Computed values

compound & space group & case & method & remark & result \\
\hline
β-gallia & C2/m, No. 12 & nitrogen-tin pair ($\mathrm{N_{O}}$–$\mathrm{Sn_{Ga}}$), most favourable atomic arrangement for each defect charge & DD-r2SCAN & the pair may not be bound; not checked against measurements & trap level E$_{t}$ − E$_{v}$ (+2/+1) 1.53 eV; d(E$_{T}$ − E$_{V}$)/dp, +2/+1 level -10 meV/GPa; pressure coefficient of the energy separation from the (+2/+1) level up to the CBM 55 meV/GPa \\
ordered Ga$_{0.5}$Al$_{0.5}$Sb & P$\bar{4}$m2, No. 115 & silicon substituting for gallium ($\mathrm{Si_{Ga}}$), ordered alloy & DD-RSH-CAM & spin-orbit coupling matters here, and is left out; a less sure level; this method missed its lab check & trap level E$_{t}$ − E$_{v}$ (+1/0) 1.01 eV; trap depth E$_{c}$ − E$_{t}$ (+1/0) 0.15 eV \\
an extra Ir atom in borosilicate glass with four B to 15 Si & - & mean over cells' lowest sites & r2SCAN meta-GGA & not checked against measurements; the glass is a bond-switching model; inside a band & trap level E$_{t}$ − E$_{v}$ (+3/+2) -0.86 eV \\
monoclinic ZrO2 & P21/c & C on O's site, on the O site with 3 Zr neighbours at a mean 2.09 Å, net spin 1 μB at charge +3 and 2 μB at charge +2 & HISS & it has rearranged away from the named sites; one charge is never the lowest (negative U); the spin is unsure; this method missed its lab check & trap level E$_{t}$ − E$_{v}$ (+3/+2) 3.56 eV; trap depth E$_{c}$ − E$_{t}$ (+3/+2) 2.58 eV \\
single Ag impurity in hydrogenated a-SiC with 42% H & - & ground-state site in each structural model, averaged over models & HSE06 on r2SCAN geometries & not checked against measurements; the glass is a bond-switching model & trap level E$_{t}$ − E$_{v}$ (+1/0) 1.68 eV; trap level E$_{t}$ − E$_{v}$ (0/-1) 1.86 eV \\
C-type yttrium(III) oxide & - & hafnium substituting for yttrium ($\mathrm{Hf_{Y}}$), on Y bonded to 6 O at 2.28 Å on average, magnetization 0 μB per cell at charge +1 and 1 μB per cell at charge 0, not the lowest-energy form at charge +1 & r2SCAN meta-GGA & this method missed its lab check & trap level E$_{t}$ − E$_{v}$ (+1/0) 4.37 eV; trap depth E$_{c}$ − E$_{t}$ (+1/0) 0.30 eV \\
ordered In$_{0.25}$Al$_{0.75}$P & P$\bar{4}$3m, No. 215 & rhenium substituting for indium ($\mathrm{Re_{In}}$), ordered alloy & DD-RSH-CAM & spin-orbit coupling matters here, and is left out; less sure for a partly filled d or f shell & trap level E$_{t}$ − E$_{v}$ (+2/+1) 0.38 eV; trap depth E$_{c}$ − E$_{t}$ (+2/+1) 2.16 eV; trap level E$_{t}$ − E$_{v}$ (+1/0) 0.94 eV; trap depth E$_{c}$ − E$_{t}$ (+1/0) 1.61 eV; trap level E$_{t}$ − E$_{v}$ (0/-1) 2.24 eV; trap depth E$_{c}$ − E$_{t}$ (0/-1) 0.30 eV \\
4H-carborundum & - & boron-germanium pair ($\mathrm{B_{C}}$–$\mathrm{Ge_{Si}}$), most favourable atomic arrangement for each defect charge & r2SCAN meta-GGA & not checked against measurements & trap level E$_{t}$ − E$_{v}$ (0/-1) 0.45 eV; d(E$_{T}$ − E$_{V}$)/dp, 0/-1 level 3 meV/GPa; pressure coefficient of the energy separation from the (0/-1) level up to the CBM -1 meV/GPa \\
ordered Hf$_{0.5}$Zr$_{0.5}$O$_{2}$ & P2$_{1}$, No. 4 & sulfur substituting for oxygen ($\mathrm{S_{O}}$), ordered alloy, 2a site coordinated by 2 Zr, 1 Hf and 1 O at an average distance of 2.21 Å & r2SCAN with HSE06 band edges & an unsure finite-size correction; the host's gap may be too narrow & trap level E$_{t}$ − E$_{v}$ (+6/+2) 1.42 eV; trap depth E$_{c}$ − E$_{t}$ (+6/+2) 4.29 eV \\
amorphous Ta$_{3}$N$_{5}$ with one added Mo atom & - & ground-state site in each structural model, averaged over models & DD-PBE0 on r2SCAN geometries & not checked against measurements; a learned potential made the glass & trap level E$_{t}$ − E$_{v}$ (+6/+4) 1.31 eV; trap level E$_{t}$ − E$_{v}$ (+4/+2) 1.49 eV \\
ordered Ga$_{0.25}$Al$_{0.75}$P & P$\bar{4}$3m, No. 215 & interstitial carbon ($\mathrm{C_{i}}$), ordered alloy & G₀W₀@r2SCAN + r2SCAN relaxation energies & a lower state may be missing; a charge may not be stable; not converged with the cell's size; not checked against measurements & trap level E$_{t}$ − E$_{v}$ (+2/+1) 0.39 eV; trap level E$_{t}$ − E$_{v}$ (-1/-2) 2.25 eV \\
β-trisilicon tetranitride & - & boron-vacancy pair ($\mathrm{B_{Si}}$–$\mathrm{Vac_{N}}$), N sublattice position coordinated by 3 Si atoms, mean separation 1.73 Å, total spin magnetization 0 μB (charge state +2), 1 μB (charge state +1) & HISS & one charge is never the lowest (negative U); this method missed its lab check & trap level E$_{t}$ − E$_{v}$ (+2/+1) 2.16 eV; trap depth E$_{c}$ − E$_{t}$ (+2/+1) 4.47 eV \\
rutile SnO2 & P42/mnm & Ca on Sn's site, in its lowest form at each charge & HSEsol & not checked against measurements & trap level E$_{t}$ − E$_{v}$ (0/-1) 0.82 eV; d(E$_{T}$ − E$_{V}$)/dp, 0/-1 level -1 meV/GPa; pressure coefficient of the energy separation from the (0/-1) level up to the CBM 55 meV/GPa \\
rutile TiO2 & P42/mnm & Cr on Ti's site, net spin 1 μB at charge +1 and 2 μB at charge 0 & HISS & depends on the cell's size; this method missed its lab check & trap level E$_{t}$ − E$_{v}$ (+1/0) 0.79 eV; trap depth E$_{c}$ − E$_{t}$ (+1/0) 3.37 eV \\
A-type lanthanum(III) oxide & - & iridium substituting for lanthanum ($\mathrm{Ir_{La}}$) & DD-RSH-CAM & spin-orbit coupling matters here, and is left out; less sure for a partly filled d or f shell; r2SCAN misplaces the host's 4f levels; the host's gap may be too wide & trap level E$_{t}$ − E$_{v}$ (+3/+2) 1.96 eV; trap depth E$_{c}$ − E$_{t}$ (+3/+2) 4.27 eV; trap level E$_{t}$ − E$_{v}$ (0/-1) 3.40 eV; trap depth E$_{c}$ − E$_{t}$ (0/-1) 2.83 eV; trap level E$_{t}$ − E$_{v}$ (-1/-2) 3.88 eV; trap depth E$_{c}$ − E$_{t}$ (-1/-2) 2.35 eV \\
zinc-blende GaAs & F-43m & Ga on As's site next to Te on As's site, in its lowest form at each charge & HSE06 hybrid DFT & the spin is unsure & trap level E$_{t}$ − E$_{v}$ (+1/0) 0.27 eV; d(E$_{T}$ − E$_{V}$)/dp, +1/0 level -26 meV/GPa; pressure coefficient of the energy separation from the (+1/0) level up to the CBM 143 meV/GPa \\